Computed values

crystal	symmetry	case	method	remark	ΔH relative to I222 [meV per atom]
ordered In0.5Ga0.5Te	I4/mcm	under a pressure of 4 GPa, starting symmetry I4/mcm	SCAN	doubtful: it includes the strain energy of another functional's geometry	-53.98